Relaxed structures from a DFT study of interstitial K in HfZrO4 (P21)

They can include metastable forms and reference structures, such as a clean host or a free molecule. Learned potentials proposed many of the starting structures, and made any amorphous part.

A periodic cell (Hf32KO128Zr32, atomic moments summing to 0.8 μB), relaxed in r2SCAN:
193
Lattice="10.1016 -10.1551 -0.0009 -10.1016 -10.1551 0.0009 -10.097 0 -10.5312" pbc="T T T"
Hf -9.199 -14.951 -10.441
Hf -13.971 -10.167 -10.377
Hf -8.92 -10.126 -10.359
Hf -3.874 -10.132 -10.371
Hf -13.981 -15.214 -10.349
Hf -19.029 -10.122 -10.286
Hf -13.923 -5.14 -10.332
Hf -8.916 -5.06 -10.332
O -8.12 -18.185 -10.022
K -6.861 -16.176 -9.934
O -7.973 -1.961 -9.855
O -12.986 -11.956 -9.818
O -7.92 -11.937 -9.828
O -2.846 -11.921 -9.847
O -12.892 -6.892 -9.839
O -7.905 -6.888 -9.825
O -2.783 -6.845 -9.803
O -15.373 -8.84 -9.393
O -5.303 -13.956 -9.331
O -10.42 -13.855 -9.306
O -10.284 -8.858 -9.322
O -5.249 -8.86 -9.337
O -10.288 -3.787 -9.314
O -5.253 -3.786 -9.319
O -10.087 -16.441 -9.159
O -5.248 -11.402 -9.156
O -0.212 -11.409 -9.157
O -0.345 -8.88 -9.24
O -15.348 -11.41 -9.14
O -10.286 -11.381 -9.133
O -10.273 -6.328 -9.113
O -5.213 -6.334 -9.11
O -4.882 -16.295 -8.794
O -13.008 -14.534 -8.577
O -7.987 -14.493 -8.643
O -2.837 -14.431 -8.639
O -12.99 -9.471 -8.632
O -2.949 -9.475 -8.588
O -7.945 -9.447 -8.595
O -7.961 -4.414 -8.557
O -8.109 -19.995 -8.387
Zr -8.922 -17.918 -8.052
Zr -13.985 -12.689 -8.052
Zr -3.85 -12.654 -8.111
Zr -8.91 -7.592 -8.054
Zr -3.865 -7.601 -8.061
Zr -8.899 -2.493 -8.069
Zr -8.903 -12.654 -8.048
Zr -13.929 -7.647 -8.02
Zr -11.285 -15.241 -7.715
Zr -16.33 -10.186 -7.723
Zr -1.211 -10.154 -7.728
Zr -11.282 -10.139 -7.734
Zr -6.224 -10.127 -7.741
Zr -6.232 -5.061 -7.721
Zr -11.27 -5.033 -7.73
Zr -6.174 -15.12 -7.561
O -7.207 -17.047 -7.358
O -12.264 -11.978 -7.185
O -7.189 -11.994 -7.184
O -2.163 -11.992 -7.184
O -12.27 -6.864 -7.169
O -7.194 -6.914 -7.184
O -2.139 -6.907 -7.195
O -7.141 -1.922 -7.18
O -9.923 -13.956 -6.671
O -14.985 -8.872 -6.664
O -9.931 -8.87 -6.662
O -4.876 -8.864 -6.684
O -9.902 -3.796 -6.659
O -4.809 -13.911 -6.615
O 0.172 -8.889 -6.631
O -4.85 -3.801 -6.642
O -9.919 -16.506 -6.458
O -14.951 -11.407 -6.463
O -9.902 -11.413 -6.468
O -4.844 -11.389 -6.498
O 0.19 -11.417 -6.461
O -9.895 -6.337 -6.461
O -4.845 -6.34 -6.443
O -4.946 -16.464 -6.315
O -12.329 -9.379 -5.985
O -7.254 -9.41 -5.96
O -2.2 -9.384 -5.985
O 2.846 -9.394 -5.963
O -2.188 -4.347 -5.959
O -2.183 -14.502 -5.944
O -7.262 -14.442 -5.929
O -7.225 -4.359 -5.932
Hf -6.234 -17.792 -5.406
Hf -11.282 -12.681 -5.441
Hf -1.167 -12.691 -5.43
Hf -6.193 -12.638 -5.413
Hf -11.284 -7.589 -5.441
Hf -6.22 -7.616 -5.432
Hf -1.172 -7.601 -5.423
Hf -6.208 -2.547 -5.42
Hf -8.961 -15.229 -5.096
Hf -3.87 -15.227 -5.056
Hf -13.972 -10.15 -5.081
Hf -8.946 -10.129 -5.092
Hf -3.852 -10.142 -5.116
Hf 1.17 -10.146 -5.098
Hf -8.927 -5.057 -5.104
Hf -3.872 -5.072 -5.085
O -2.816 -11.941 -4.557
O 2.212 -11.941 -4.571
O -2.854 -6.863 -4.562
O 2.19 -6.87 -4.617
O -2.858 -1.806 -4.561
O -2.847 -17.021 -4.541
O -7.859 -11.882 -4.542
O -7.899 -6.868 -4.55
O -0.192 -13.945 -4.059
O -10.334 -8.86 -4.067
O -5.224 -8.888 -4.106
O -0.181 -8.865 -4.066
O 4.863 -8.871 -4.067
O -0.21 -3.79 -4.063
O -5.264 -13.957 -4.049
O -5.244 -3.811 -4.045
O -0.201 -16.476 -3.876
O -10.29 -11.41 -3.883
O -5.16 -11.445 -3.938
O -0.157 -11.405 -3.858
O 4.876 -11.42 -3.856
O -0.188 -6.331 -3.861
O -5.217 -16.503 -3.783
O -5.238 -6.347 -3.832
O 2.156 -14.5 -3.352
O -2.842 -9.412 -3.386
O 2.171 -9.424 -3.356
O -2.895 -19.613 -3.338
O -7.996 -14.589 -3.333
O -2.909 -14.519 -3.322
O -8.009 -9.434 -3.33
O -2.895 -4.368 -3.33
Zr -3.859 -17.76 -2.765
Zr -8.939 -12.707 -2.8
Zr -3.875 -12.688 -2.779
Zr 1.213 -12.652 -2.814
Zr -8.97 -7.586 -2.832
Zr -3.853 -7.622 -2.802
Zr 1.194 -7.584 -2.801
Zr -3.868 -2.536 -2.776
Zr -6.282 -10.301 -2.593
Zr -6.249 -15.208 -2.45
Zr -1.222 -15.208 -2.486
Zr -11.277 -10.144 -2.456
Zr -1.161 -10.113 -2.479
Zr 3.871 -10.128 -2.469
Zr -6.244 -5.074 -2.482
Zr -1.183 -5.06 -2.447
O -7.136 -12.254 -2.04
O -2.14 -17.048 -1.913
O -2.162 -11.947 -1.938
O 2.895 -11.927 -1.931
O -2.16 -6.903 -1.922
O 2.904 -6.931 -1.934
O -7.319 -6.839 -1.869
O -2.146 -1.829 -1.922
O -4.723 -9.071 -1.482
O -4.849 -13.999 -1.387
O 0.078 -13.857 -1.429
O -9.924 -8.852 -1.394
O 0.209 -8.853 -1.412
O 5.233 -8.887 -1.401
O -4.921 -3.843 -1.389
O 0.183 -3.791 -1.387
O -4.84 -16.516 -1.163
O 0.187 -16.404 -1.191
O -4.818 -11.504 -1.231
O -9.882 -11.392 -1.207
O 0.206 -11.378 -1.205
O 5.259 -11.43 -1.207
O 0.204 -6.321 -1.196
O -4.927 -6.442 -1.127
O 2.671 -14.339 -0.771
O -2.201 -14.463 -0.685
O -7.101 -10.068 -0.67
O -2.149 -9.444 -0.689
O 2.862 -9.412 -0.694
O 7.897 -9.382 -0.705
O 2.882 -4.416 -0.657
O -2.197 -4.327 -0.699
Hf -6.353 -8.19 -0.592
Hf -1.139 -17.755 -0.16
Hf -6.246 -12.686 -0.19
Hf 3.863 -12.661 -0.174
Hf -1.24 -12.579 -0.195
Hf -1.14 -7.612 -0.17
Hf 3.872 -7.599 -0.164
Hf -1.149 -2.518 -0.16

A periodic cell (Hf32KO128Zr32, charge -5), relaxed in r2SCAN:
193
Lattice="10.1016 -10.1551 -0.0009 -10.1016 -10.1551 0.0009 -10.097 0 -10.5312" pbc="T T T"
Hf -16.611 -12.985 -10.493
Hf -19.048 -10.124 -10.457
Hf -13.956 -15.228 -10.413
Hf -13.986 -10.202 -10.374
Hf -8.931 -15.19 -10.346
Hf -3.896 -10.156 -10.317
Hf -8.923 -10.105 -10.316
Hf -13.986 -5.087 -10.348
Hf -8.946 -5.113 -10.3
O -8.018 -7.131 -9.977
O -7.936 -11.98 -9.852
O -13.018 -6.94 -9.886
O -7.855 -16.876 -9.834
O -12.922 -11.948 -9.82
O -2.867 -11.922 -9.785
O -2.826 -6.795 -9.848
O -7.916 -1.58 -9.676
O -10.038 -18.886 -9.449
O -15.222 -14.008 -9.356
O -0.455 -11.212 -9.393
O -15.256 -8.878 -9.375
O -5.288 -13.958 -9.342
O -10.298 -13.908 -9.314
O -5.259 -8.887 -9.313
O -10.309 -8.841 -9.294
O -10.285 -3.752 -9.269
O -5.347 -11.413 -9.192
O -5.25 -6.373 -9.223
O -10.448 -6.322 -9.204
O -5.254 -16.507 -9.103
O -10.295 -16.428 -9.108
O -15.284 -11.433 -9.1
O -10.285 -11.376 -9.1
O -2.785 -9.178 -8.8
O -7.67 -19.296 -8.686
O -2.979 -14.676 -8.593
O -12.965 -14.515 -8.613
O -7.954 -14.495 -8.584
O -12.98 -9.463 -8.578
O -7.975 -9.508 -8.557
O -8.299 -5.273 -8.342
Zr -8.923 -17.695 -8.068
Zr -8.914 -12.642 -8.063
Zr -13.926 -7.587 -8.083
Zr -3.867 -7.564 -8.087
Zr -8.901 -7.476 -8.083
Zr -8.382 -3.146 -8.12
Zr -13.958 -12.695 -8.048
Zr -3.948 -12.684 -8.027
Zr -1.79 -10.645 -7.775
Zr -16.217 -10.113 -7.754
Zr -6.248 -5.091 -7.829
Zr -11.277 -15.166 -7.718
Zr -6.24 -15.225 -7.717
K 1.069 -10.743 -7.667
Zr -11.259 -10.09 -7.723
Zr -6.237 -10.13 -7.724
Zr -11.289 -4.937 -7.711
O -2.04 -12.656 -7.255
O -12.222 -11.986 -7.189
O -7.209 -12.02 -7.181
O -7.088 -7.136 -7.222
O -12.231 -6.953 -7.211
O -2.181 -6.821 -7.181
O -7.032 -1.757 -7.169
O -7.225 -16.998 -7.141
O -14.934 -8.861 -6.654
O -4.858 -8.885 -6.685
O -9.882 -8.821 -6.655
O -4.882 -13.993 -6.601
O -9.912 -13.9 -6.644
O -4.85 -3.786 -6.641
O -4.861 -16.517 -6.46
O -9.947 -16.409 -6.465
O -9.887 -11.373 -6.461
O 0.367 -8.728 -6.503
O -9.918 -6.302 -6.466
O -9.887 -3.761 -6.54
O -4.95 -11.454 -6.401
O -14.844 -11.402 -6.442
O -4.842 -6.328 -6.45
O -2.316 -9.339 -6.071
O -7.325 -4.231 -6.073
O -0.431 -11.163 -6.036
O -7.271 -14.498 -5.936
O -7.211 -9.487 -5.913
O 2.864 -9.455 -5.932
O -12.269 -9.422 -5.936
O -2.205 -4.29 -5.942
O -2.15 -14.737 -5.85
Hf -11.264 -7.569 -5.454
Hf -1.179 -7.638 -5.516
Hf -6.205 -2.494 -5.459
Hf -6.271 -17.8 -5.443
Hf -6.258 -12.711 -5.397
Hf -11.269 -12.649 -5.44
Hf -6.208 -7.632 -5.449
Hf -1.236 -12.814 -5.316
Hf -3.908 -15.271 -5.079
Hf -8.957 -15.218 -5.078
Hf -3.909 -10.151 -5.12
Hf -13.964 -10.128 -5.088
Hf -8.929 -10.117 -5.092
Hf -3.881 -5.067 -5.104
Hf -8.941 -5.03 -5.106
Hf 1.077 -10.107 -4.949
O -2.874 -17.098 -4.552
O -2.909 -11.961 -4.595
O 2.156 -11.94 -4.603
O -7.894 -6.873 -4.605
O -2.848 -6.877 -4.557
O 2.183 -6.863 -4.554
O -7.926 -11.96 -4.537
O -2.834 -1.775 -4.533
O -10.306 -8.86 -4.082
O -5.252 -8.895 -4.062
O 4.842 -8.882 -4.051
O -5.25 -3.802 -4.065
O -0.211 -3.78 -4.05
O -5.259 -13.972 -4.037
O -0.181 -13.971 -3.972
O -0.295 -8.859 -3.976
O -5.231 -16.522 -3.881
O -0.175 -16.488 -3.859
O -10.3 -11.401 -3.89
O 4.864 -11.415 -3.872
O -0.197 -6.316 -3.876
O -5.288 -11.445 -3.846
O -5.231 -6.341 -3.85
O -0.11 -11.417 -3.641
O 2.193 -14.515 -3.382
O -2.918 -19.614 -3.327
O -7.966 -14.54 -3.304
O -2.891 -14.523 -3.328
O -7.95 -9.457 -3.33
O -2.916 -9.476 -3.348
O 2.12 -9.425 -3.297
O -2.905 -4.361 -3.327
Zr -3.863 -17.766 -2.785
Zr -8.93 -12.67 -2.794
Zr -8.908 -7.599 -2.809
Zr -3.869 -7.618 -2.808
Zr 1.145 -7.566 -2.776
Zr -3.866 -2.517 -2.792
Zr -3.929 -12.678 -2.741
Zr 1.219 -12.696 -2.737
Zr -6.22 -15.261 -2.495
Zr -11.302 -10.14 -2.492
Zr 3.871 -10.126 -2.469
Zr -6.222 -5.063 -2.457
Zr -1.186 -15.226 -2.44
Zr -6.218 -10.194 -2.418
Zr -1.205 -10.137 -2.41
Zr -1.193 -5.046 -2.449
O 2.943 -7.026 -1.994
O -2.155 -17.051 -1.924
O -2.16 -11.996 -1.923
O 2.924 -11.968 -1.948
O -7.229 -6.874 -1.923
O -2.174 -6.905 -1.923
O -2.155 -1.829 -1.9
O -7.241 -12.062 -1.808
O -9.965 -8.866 -1.48
O -4.9 -13.985 -1.409
O 0.186 -13.954 -1.379
O -4.893 -8.871 -1.418
O 0.19 -8.866 -1.354
O 5.231 -8.892 -1.388
O -4.872 -3.797 -1.396
O 0.172 -3.775 -1.384
O -9.864 -11.397 -1.291
O -4.799 -11.389 -1.256
O 0.179 -6.322 -1.256
O -4.825 -16.521 -1.248
O 0.186 -16.497 -1.171
O 5.269 -11.416 -1.226
O -4.897 -6.344 -1.183
O 0.193 -11.403 -1.112
O -7.281 -9.348 -0.755
O -2.192 -14.455 -0.708
O 2.816 -14.436 -0.737
O 2.893 -9.507 -0.68
O -2.207 -9.422 -0.675
O 7.877 -9.399 -0.745
O 2.926 -4.676 -0.687
O -2.213 -4.352 -0.672
Hf -1.168 -12.663 -0.151
Hf 3.874 -12.664 -0.169
Hf -1.18 -7.587 -0.156
Hf 3.867 -7.635 -0.199
Hf -1.186 -17.8 -0.136
Hf -6.253 -7.621 -0.128
Hf -1.126 -2.486 -0.139

A periodic cell (Hf32KO128Zr32, charge -4, atomic moments summing to 0.7 μB), relaxed in r2SCAN with forces of up to 0.21 eV/Å left:
193
Lattice="10.1016 -10.1551 -0.0009 -10.1016 -10.1551 0.0009 -10.097 0 -10.5312" pbc="T T T"
Hf -19.054 -10.142 -10.48
Hf -13.94 -15.239 -10.411
Hf -8.928 -15.199 -10.355
Hf -13.97 -10.19 -10.371
Hf -13.988 -5.096 -10.358
Hf -8.978 -5.143 -10.357
Hf -3.885 -10.165 -10.328
Hf -8.919 -10.114 -10.33
O -8.021 -7.13 -9.999
O -7.93 -11.982 -9.857
O -13.018 -6.949 -9.888
O -2.822 -6.808 -9.855
O -7.853 -16.891 -9.84
O -12.924 -11.952 -9.818
O -2.854 -11.92 -9.782
O -7.928 -1.696 -9.748
O -10.033 -18.906 -9.457
O -15.206 -14 -9.38
O -0.44 -11.233 -9.411
O -15.247 -8.882 -9.371
O -5.282 -13.969 -9.345
O -10.295 -13.919 -9.318
O -10.302 -8.853 -9.303
O -5.252 -8.896 -9.321
O -10.236 -3.767 -9.297
O -5.336 -11.421 -9.195
O -5.242 -6.379 -9.228
O -10.441 -6.325 -9.208
O -5.249 -16.515 -9.106
O -10.294 -16.444 -9.123
O -15.298 -11.438 -9.103
O -10.279 -11.384 -9.109
O -2.782 -9.191 -8.806
O -7.661 -19.326 -8.719
O -2.97 -14.679 -8.608
O -12.961 -14.529 -8.61
O -7.952 -14.505 -8.591
O -12.978 -9.471 -8.583
O -7.963 -9.499 -8.576
O -8.253 -5.255 -8.415
Zr -8.918 -17.711 -8.077
Zr -8.912 -12.652 -8.067
Zr -13.923 -7.586 -8.082
Zr -3.852 -7.577 -8.093
Zr -8.892 -7.483 -8.098
Zr -8.373 -3.156 -8.07
Zr -13.946 -12.708 -8.046
Zr -3.943 -12.692 -8.029
Zr -1.782 -10.66 -7.79
Zr -6.219 -5.103 -7.838
Zr -11.268 -15.177 -7.721
Zr -6.238 -15.233 -7.722
K 1.074 -10.744 -7.703
Zr -16.206 -10.1 -7.736
Zr -11.248 -10.098 -7.728
Zr -6.233 -10.143 -7.731
Zr -11.295 -4.942 -7.713
O -2.03 -12.669 -7.263
O -7.215 -17.021 -7.151
O -12.219 -11.99 -7.194
O -7.21 -12.026 -7.187
O -7.092 -7.115 -7.224
O -12.226 -6.941 -7.217
O -2.171 -6.832 -7.185
O -7.041 -1.756 -7.171
O -14.923 -8.857 -6.651
O -4.856 -8.89 -6.693
O -9.881 -8.823 -6.664
O -4.878 -14.001 -6.605
O -9.906 -13.909 -6.645
O -4.844 -3.789 -6.644
O -4.857 -16.52 -6.458
O -9.938 -16.422 -6.473
O -14.843 -11.401 -6.45
O -9.886 -11.378 -6.469
O 0.376 -8.741 -6.513
O -9.9 -6.306 -6.484
O -4.839 -6.333 -6.459
O -9.877 -3.772 -6.545
O -4.95 -11.462 -6.397
O -0.409 -11.177 -6.059
O -2.307 -9.354 -6.079
O -7.329 -4.23 -6.1
O -7.269 -14.509 -5.94
O -7.215 -9.481 -5.925
O 2.872 -9.463 -5.945
O -12.267 -9.416 -5.948
O -2.2 -4.298 -5.947
O -2.146 -14.743 -5.847
Hf -1.176 -7.654 -5.521
Hf -11.262 -7.569 -5.463
Hf -6.21 -7.635 -5.457
Hf -6.194 -2.499 -5.461
Hf -6.263 -17.795 -5.44
Hf -11.265 -12.657 -5.446
Hf -6.256 -12.723 -5.401
Hf -1.223 -12.817 -5.323
Hf -3.909 -15.274 -5.075
Hf -8.958 -15.229 -5.084
Hf -3.9 -10.158 -5.125
Hf -13.956 -10.128 -5.09
Hf -8.929 -10.122 -5.105
Hf -3.876 -5.078 -5.109
Hf -8.934 -5.041 -5.107
Hf 1.083 -10.116 -4.965
O -2.879 -17.099 -4.555
O -2.9 -11.973 -4.602
O 2.164 -11.947 -4.602
O -7.889 -6.868 -4.604
O -2.843 -6.885 -4.564
O 2.181 -6.876 -4.558
O -7.918 -11.955 -4.549
O -2.831 -1.778 -4.541
O -10.304 -8.863 -4.091
O -5.253 -8.899 -4.072
O 4.845 -8.883 -4.055
O -5.253 -3.814 -4.072
O -0.213 -3.792 -4.057
O -5.264 -13.974 -4.03
O -0.179 -13.981 -3.974
O -0.285 -8.874 -3.987
O -5.246 -16.513 -3.865
O -0.178 -16.493 -3.874
O -10.296 -11.409 -3.901
O 4.87 -11.42 -3.879
O -5.225 -6.352 -3.857
O -0.193 -6.329 -3.877
O -5.256 -11.448 -3.823
O -0.117 -11.432 -3.655
O 2.198 -14.528 -3.383
O -2.907 -9.485 -3.354
O -2.915 -19.613 -3.334
O -7.963 -14.543 -3.312
O -2.891 -14.522 -3.325
O -7.948 -9.452 -3.341
O 2.133 -9.418 -3.311
O -2.906 -4.368 -3.335
Zr -3.868 -17.765 -2.791
Zr -8.932 -12.679 -2.811
Zr -3.907 -12.692 -2.758
Zr -8.913 -7.602 -2.821
Zr -3.865 -7.629 -2.816
Zr 1.148 -7.578 -2.789
Zr -3.867 -2.528 -2.799
Zr 1.222 -12.705 -2.745
Zr -6.238 -15.243 -2.466
Zr -11.305 -10.148 -2.505
Zr 3.877 -10.14 -2.477
Zr -6.22 -5.08 -2.462
Zr -1.202 -5.058 -2.463
Zr -1.179 -15.233 -2.442
Zr -6.228 -10.18 -2.448
Zr -1.197 -10.144 -2.421
O 2.929 -11.976 -1.951
O 2.909 -6.958 -1.964
O -2.156 -17.057 -1.925
O -7.233 -12.043 -1.869
O -2.182 -11.985 -1.912
O -7.224 -6.905 -1.929
O -2.174 -6.914 -1.927
O -2.156 -1.839 -1.91
O -9.952 -8.886 -1.484
O -4.89 -13.984 -1.418
O 0.186 -13.96 -1.381
O -4.87 -8.908 -1.425
O 0.185 -8.876 -1.373
O 5.226 -8.892 -1.398
O -4.869 -3.809 -1.406
O 0.172 -3.794 -1.398
O -9.866 -11.414 -1.312
O 0.17 -6.337 -1.254
O -4.841 -16.512 -1.244
O 0.192 -16.507 -1.186
O -4.878 -11.444 -1.169
O 5.272 -11.424 -1.234
O -4.894 -6.365 -1.186
O 0.194 -11.414 -1.128
O -7.267 -9.382 -0.758
O 7.888 -9.414 -0.755
O -2.185 -14.459 -0.713
O 2.821 -14.449 -0.74
O 2.892 -9.497 -0.7
O -2.199 -9.428 -0.68
O -2.21 -4.361 -0.681
O 2.884 -4.49 -0.631
Hf -1.163 -12.666 -0.15
Hf 3.88 -12.674 -0.172
Hf -1.186 -7.603 -0.154
Hf 3.873 -7.649 -0.195
Hf -1.126 -2.497 -0.155
Hf -1.178 -17.809 -0.141
Hf -6.254 -7.638 -0.132
Hf -6.33 -12.799 -0.043

A periodic cell (Hf16KO64Zr16, charge +1), relaxed in r2SCAN:
97
Lattice="-0.0046 0 10.5321 10.0993 0 5.2652 -0.0023 10.1551 5.266" pbc="T T T"
O 2.214 0.727 1.86
Zr 1.224 2.565 2.381
Zr 3.919 0.059 2.769
O 2.939 3.253 3.278
O 0.122 1.299 3.651
O 5.26 1.371 3.85
O 0.214 6.316 3.886
O 0.295 3.829 3.974
O 2.874 0.806 4.515
O 7.864 0.751 4.51
O 2.837 5.848 4.546
Hf 3.86 2.597 5.1
Hf 6.194 0.047 5.434
Hf 1.194 5.083 5.446
O 7.235 3.283 5.941
O 2.24 3.357 5.964
O 2.169 8.34 5.961
O 0.171 1.443 6.105
O 9.931 1.261 6.343
O 4.852 1.318 6.449
O 4.852 6.391 6.472
O 4.883 3.853 6.644
O 2.225 0.681 7.161
O 7.206 0.735 7.179
O 2.198 5.82 7.176
O 7.183 5.758 7.201
Zr 6.215 7.715 7.646
Zr 1.237 2.48 7.683
Zr 6.221 2.584 7.707
Zr 1.225 7.643 7.753
Zr 3.897 0.029 8.048
Zr 3.897 5.119 8.048
Zr 8.93 5.141 8.019
O 7.969 3.254 8.523
O 2.928 3.246 8.565
O 2.889 8.411 8.631
O 8.017 7.879 8.676
O 0.134 1.164 8.982
O 5.241 1.289 9.111
O 0.201 6.342 9.132
O 5.27 6.401 9.123
O 0.159 3.764 9.281
O 5.259 3.835 9.303
O 0.192 8.899 9.335
O 5.244 8.948 9.307
O 2.86 0.76 9.811
O 2.858 5.842 9.81
O 8.004 5.607 9.908
O 7.918 0.757 9.97
Hf 9.018 2.633 10.143
Hf 3.889 2.544 10.307
Hf 3.899 7.635 10.338
Hf 8.906 7.438 10.511
Hf 1.161 5.076 10.645
Hf 1.262 10.124 10.627
Hf 6.224 5.095 10.671
O 2.188 3.28 11.148
O 7.18 3.289 11.241
O 2.205 8.319 11.242
O 7.264 8.406 11.2
O 5.008 1.348 11.747
O 4.851 6.402 11.738
O 9.957 6.305 11.801
O 9.867 3.785 11.904
O 4.754 3.927 11.876
O 4.869 8.926 11.901
O 9.93 8.872 11.98
O 2.106 5.776 12.42
O 7.237 5.871 12.406
K 8.327 1.703 12.522
Zr 1.199 7.599 12.994
Zr 6.22 7.656 12.981
Zr 5.955 2.817 13.055
Zr 8.911 5.089 13.329
Zr 3.805 5.196 13.333
Zr 8.906 10.145 13.274
O 7.944 8.345 13.842
O 7.75 3.405 13.943
O 2.871 8.342 13.874
O 5.234 6.399 14.387
O 5.157 3.935 14.603
O 5.234 8.909 14.551
O 0.159 8.75 14.731
O 7.946 5.804 15.078
Hf 8.908 2.547 15.624
Hf 3.858 7.643 15.622
Hf 8.924 7.602 15.586
Hf 1.194 10.142 15.942
Hf 6.222 10.061 15.938
Hf 6.257 5.147 15.98
O 7.116 8.077 16.3
O 9.897 6.38 16.984
O 9.9 3.825 17.146
O 4.722 8.917 17.101
O 9.892 8.944 17.243
O 7.002 9.89 17.89
Zr 8.823 9.673 18.862

A periodic cell (Hf16KO64Zr16, charge +1), relaxed in r2SCAN:
97
Lattice="-0.0046 0 10.5321 10.0993 0 5.2652 -0.0023 10.1551 5.266" pbc="T T T"
O 2.12 0.745 1.946
Zr 1.108 2.572 2.51
O 2.817 3.275 3.371
O 5.187 1.327 3.846
O 0.13 1.266 3.865
O 0.148 6.349 3.909
O 0.118 3.802 4.125
O 7.893 0.713 4.507
O 2.824 0.772 4.573
O 2.784 5.819 4.593
Hf 3.854 2.555 5.088
Hf 1.099 5.076 5.449
Hf 6.16 0.025 5.567
O 7.192 3.229 5.966
O 2.197 3.325 6.002
O 2.15 8.369 6.005
O 4.855 6.296 6.436
O 4.788 1.286 6.489
O 9.868 1.28 6.465
O 4.83 3.806 6.658
O 2.137 0.7 7.222
O 7.182 0.742 7.2
O 7.172 5.637 7.164
O 2.095 5.795 7.205
Zr 1.194 2.608 7.716
Zr 6.281 7.334 7.731
Zr 1.097 7.617 7.737
Zr 6.195 2.589 7.754
Zr 3.794 0 8.068
Zr 8.904 0.022 8.052
Zr 3.783 5.046 8.053
Zr 8.919 5.041 8.143
Zr 3.725 10.115 8.087
O 8.008 8.225 8.543
O 2.885 3.224 8.65
O 7.896 3.225 8.673
O 2.776 8.353 8.655
O 5.195 1.265 9.101
O 5.115 6.339 9.108
O 0.246 1.329 9.163
O 0.123 6.364 9.153
O 0.139 3.825 9.346
O 5.202 3.818 9.341
O 0.144 8.893 9.329
O 5.106 8.89 9.476
O 7.838 0.703 9.797
O 2.775 5.805 9.835
O 7.768 5.921 9.762
O 2.87 0.711 9.905
Hf 8.875 7.66 10.347
Hf 3.844 2.539 10.401
Hf 3.791 7.604 10.396
Hf 8.762 2.44 10.521
Hf 1.162 0.014 10.733
Hf 1.106 5.077 10.713
Hf 6.135 5.156 10.685
Hf 1.181 10.143 10.662
O 2.147 3.27 11.245
O 7.187 3.494 11.221
O 7.214 8.389 11.248
O 2.167 8.368 11.277
O 5.005 1.255 11.726
O 10.081 1.301 11.695
O 4.777 6.377 11.746
O 9.825 6.357 11.733
O 4.77 3.844 11.921
O 9.876 8.901 11.93
O 9.857 3.81 11.989
O 4.848 8.904 12.007
O 7.733 1.33 12.253
O 2.079 5.787 12.465
O 7.144 5.818 12.45
Zr 6.215 2.723 12.953
Zr 1.135 7.611 13.021
Zr 6.201 7.609 13.02
Zr 9.167 0.114 13.304
Zr 8.867 5.121 13.348
Zr 3.777 5.113 13.351
O 2.835 8.303 13.906
O 7.877 8.366 13.901
O 7.831 3.408 13.985
O 5.16 6.352 14.393
O 5.174 3.837 14.567
O 0.198 8.927 14.599
O 5.171 8.856 14.593
O 7.823 5.91 15.108
Hf 8.871 2.543 15.64
Hf 8.879 7.65 15.647
Hf 3.81 7.601 15.668
Hf 6.129 10.11 15.78
Hf 6.188 5.033 15.899
O 7.209 8.419 16.534
O 9.832 6.364 17.027
O 9.853 3.814 17.223
O 4.78 8.825 17.21
O 9.91 8.922 17.191
K 6.51 9.927 18.51

A periodic cell (Hf16KO64Zr16, charge -1), relaxed in r2SCAN with forces of up to 0.48 eV/Å left:
97
Lattice="-0.0046 0 10.5321 10.0993 0 5.2652 -0.0023 10.1551 5.266" pbc="T T T"
O 2.222 0.743 1.877
Zr 1.204 2.582 2.401
Zr 3.916 0.025 2.778
O 2.912 3.257 3.307
O 0.13 1.306 3.682
O 5.195 1.359 3.805
O 0.262 6.306 3.922
O 0.271 3.837 3.997
O 2.853 0.776 4.535
O 2.851 5.826 4.586
Hf 3.861 2.548 5.115
Hf 1.167 5.105 5.466
O 7.229 3.291 5.949
O 2.24 3.353 5.978
O 2.196 8.353 5.985
O 0.175 1.489 6.123
O 4.9 1.276 6.421
O 9.918 1.297 6.37
O 4.849 6.377 6.499
O 4.866 3.823 6.658
O 2.227 0.691 7.19
O 7.229 0.658 7.187
O 7.125 5.665 7.215
O 2.187 5.812 7.204
Zr 1.233 2.501 7.694
Zr 6.22 2.558 7.689
Zr 1.216 7.652 7.742
Zr 6.267 7.671 7.667
Zr 3.915 0 8.034
Zr 3.907 5.111 8.066
Zr 8.912 5.201 8.062
O 7.97 3.219 8.519
O 8.187 7.622 8.45
O 2.936 3.233 8.583
O 2.905 8.369 8.638
O 0.139 1.2 9.054
O 5.248 1.272 9.095
O 0.223 6.371 9.169
O 5.289 6.376 9.152
O 0.186 3.8 9.279
O 5.267 3.815 9.319
O 0.218 8.913 9.318
O 5.252 8.911 9.321
O 2.887 0.735 9.829
O 2.879 5.82 9.83
O 8.004 5.571 9.946
O 7.93 0.726 10.006
Hf 8.987 2.652 10.174
Hf 3.904 2.519 10.321
Hf 3.914 7.626 10.367
Hf 8.911 7.56 10.388
Hf 1.191 0.012 10.683
Hf 1.172 5.083 10.671
Hf 6.232 5.083 10.705
Hf 1.226 10.127 10.667
Hf 6.333 10.074 10.689
O 7.192 3.249 11.241
O 2.192 3.267 11.159
O 7.15 8.182 11.217
O 2.236 8.34 11.248
O 5.051 1.322 11.738
O 4.824 6.368 11.77
O 9.933 6.375 11.81
O 9.872 3.824 11.921
O 4.76 3.885 11.905
O 4.88 8.893 11.927
O 9.951 8.924 11.954
O 2.111 5.766 12.437
K 8.31 1.608 12.541
O 7.166 5.758 12.488
Zr 1.178 7.641 12.987
Zr 6.224 7.612 13.023
Zr 5.987 2.802 13.092
Zr 8.921 5.136 13.336
Zr 8.938 10.145 13.294
Zr 3.79 5.178 13.358
O 7.984 8.314 13.835
O 7.791 3.437 13.922
O 2.949 8.286 13.85
O 5.23 6.37 14.425
O 5.156 3.902 14.627
O 0.386 8.748 14.635
O 5.257 8.902 14.574
O 7.749 0.994 15.011
O 7.968 5.801 15.12
Hf 8.91 2.596 15.617
Hf 3.859 7.633 15.631
Hf 8.96 7.628 15.628
Hf 6.258 5.13 15.983
Hf 6.239 10.017 15.983
O 7.113 8.044 16.287
O 9.905 6.373 17.004
O 4.734 8.894 17.114
O 9.905 3.86 17.171
O 9.913 8.931 17.203
O 6.993 9.791 17.971
Zr 8.806 9.673 19.053
